First-principles data

r2SCAN with HSE06 band edges gives a Sn antisite on the Cu site (Sn$_\text{Cu}$) in Cu$_6$SnWSe$_8$ in F$\bar{4}$3m, no. 216 (in the growth regime where the defect forms most readily) (remark: further charges may be stable) a formation energy with Fermi level in mid gap of 1.18 eV. r2SCAN+rVV10 with HSE06 band edges gives a Sb-site vacancy (V$_\text{Sb}$) in diantimony tritelluride in C2/m, no. 12 (4i site at (0.02, 0, 0.29), under the growth conditions most favorable for the defect) a formation energy with Fermi level in mid gap of 0.35 eV. r2SCAN with HSE06 band edges gives a F-for-O substitution (F$_\text{O}$) in InGeO$_3$ in P$\bar{3}$1m, no. 162 (in the growth regime where the defect forms most readily) (remark: further charges may be stable) a formation energy with Fermi level in mid gap of 0.01 eV. r2SCAN with HSE06 band edges predicts that the O self-interstitial (O$_\text{i}$) in potassium monouranate in I4/mmm, no. 139 (in the growth regime where the defect forms most readily) (remark: further charges may be stable) has a formation energy with Fermi level in mid gap of 1.70 eV. r2SCAN with HSE06 band edges gives the S self-interstitial (S$_\text{i}$) in alpha-silver antimony disulfide in C2/c, no. 15 (in the growth regime where the defect forms most readily) a formation energy with Fermi level in mid gap of 0.90 eV. r2SCAN with HSE06 band edges gives a Cu-site vacancy (V$_\text{Cu}$) in La$_3$CuO$_2$S$_3$ in Pnma, no. 62 (in the growth regime where the defect forms most readily) (remark: further charges may be stable) a formation energy with Fermi level in mid gap of 0.05 eV. r2SCAN with HSE06 band edges gives the Ti self-interstitial (Ti$_\text{i}$) in Ca$_2$Ti$_3$O$_8$ in C2/m, no. 12 (in the growth regime where the defect forms most readily) (remark: further charges may be stable) a formation energy with Fermi level in mid gap of -3.72 eV. r2SCAN with HSE06 band edges gives the O self-interstitial (O$_\text{i}$) in strontium tin oxide in Imma, no. 74 (in the growth regime where the defect forms most readily) (remark: further charges may be stable; The perfect crystal gains by a distortion that a defect or a carrier set off in another calculation, so it is probably unstable at 0 K, and these numbers are for the undistorted form) a formation energy with Fermi level in mid gap of 2.96 eV. r2SCAN+rVV10 with HSE06 band edges predicts that P on Se's site in 2H-WSe2 in P63/mmc (in the growth that favours it most) has a formation energy with Fermi level in mid gap of 0.54 eV. r2SCAN with HSE06 band edges predicts that a Cu-site vacancy (V$_\text{Cu}$) in Cu$_3$PSe$_2$S$_2$ in Pmn2$_1$, no. 31 (at (0, 0.17, 0) on Wyckoff site 2a, growth optimized to form this defect) has a formation energy with Fermi level in mid gap of -0.54 eV. r2SCAN+rVV10 with HSE06 band edges predicts that a Ho-for-La substitution (Ho$_\text{La}$) in La$_4$Bi$_2$S$_9$ in Pnma, no. 62 (Wyckoff 4c, x = 0.05, y = 0.25, z = 0.24, in the chemical potential limit that most favors the defect) has a formation energy with Fermi level in mid gap of 0.43 eV. r2SCAN+rVV10 with HSE06 band edges predicts that a C-site vacancy (V$_\text{C}$) in C$_{17}$H$_{10}$AgF$_5$N$_4$O$_2$ in P$\bar{1}$, no. 2 (Wyckoff 2i, x = 0.12, y = 0.54, z = 0.41, at equilibrium with the decomposition phases) has a formation energy with Fermi level in mid gap of 0.79 eV. r2SCAN with HSE06 band edges gives an interstitial H atom (H$_\text{i}$) in ordered Sc$_{0.25}$Ga$_{0.75}$N in Cm, no. 8 (in the growth regime where the defect forms most readily) a formation energy with Fermi level in mid gap of 0.83 eV. r2SCAN with HSE06 band edges gives an Al-for-Mg substitution (Al$_\text{Mg}$) in Cu$_2$MgTiS$_4$ in I$\bar{4}$2m, no. 121 (in the growth regime where the defect forms most readily) (remark: further charges may be stable) a formation energy with Fermi level in mid gap of 0.48 eV. r2SCAN+rVV10 with HSE06 band edges predicts that the Bi self-interstitial (Bi$_\text{i}$) in BiInS$_3$ in Pnma, no. 62 (in the growth regime where the defect forms most readily) (remark: further charges may be stable; From another starting structure this defect rearranged the whole cell, so a lower form exists, its energies are upper limits, and its levels may be wrong) has a formation energy with Fermi level in mid gap of 0.65 eV. r2SCAN+rVV10 with HSE06 band edges gives a Fe-for-Pd substitution (Fe$_\text{Pd}$) in palladium(II) selenite in C2/m, no. 12 (μ$_i$ fixed by the host's decomposition phases) a formation energy with Fermi level in mid gap of 1.27 eV. r2SCAN+rVV10 with HSE06 band edges predicts that a Mn-for-Mo substitution (Mn$_\text{Mo}$) in molybdenum sulfoselenide in P$\bar{6}$m2, no. 187 (1d site at (1/3, 2/3, 0.5), at the chemical potential limit minimizing the defect formation energy) has a formation energy with Fermi level in mid gap of 1.36 eV. r2SCAN with HSE06 band edges gives Cr on Mg's site in MgGeAs2 in I-42d (in the growth that favours it most) a formation energy with Fermi level in mid gap of 0.93 eV. r2SCAN+rVV10 with HSE06 band edges gives a Cl-for-O substitution (Cl$_\text{O}$) in C$_{20}$H$_{14}$O$_2$ in P$\bar{1}$, no. 2 (μ$_i$ fixed by the host's decomposition phases) (remark: further charges may be stable) a formation energy with Fermi level in mid gap of 0.88 eV. r2SCAN with HSE06 band edges predicts that a N-for-O substitution (N$_\text{O}$) in burpalite (Na$_2$CaZrSi$_2$O$_7$F$_2$) (Wyckoff site 4e at 0.13, 0.65, 0.84, growth conditions giving the lowest defect formation energy) has a formation energy with Fermi level in mid gap of 1.39 eV. r2SCAN+rVV10 with HSE06 band edges gives F on Se's site in Ag2CdGeTe3Se in Cm (in the growth that favours it most) a formation energy with Fermi level in mid gap of 1.46 eV. r2SCAN with HSE06 band edges predicts that a Li-for-Hg substitution (Li$_\text{Hg}$) in Hg$_2$(AsO$_4$)F in C2/c, no. 15 (at (0.15, 0.39, 0.84), Wyckoff 8f, μ$_i$ from equilibrium with the crystal's decomposition phases) (remark: further charges may be stable) has a formation energy with Fermi level in mid gap of 1.45 eV. r2SCAN with HSE06 band edges predicts that S on In's site in AuInS in P21/c (in the growth that favours it most) has a formation energy with Fermi level in mid gap of 3.03 eV. r2SCAN with HSE06 band edges predicts that N on O's site in La3YO6 in R-3 (site 18f at 0.03 0.21 0.41, in the growth that favours it most) has a formation energy with Fermi level in mid gap of 1.49 eV.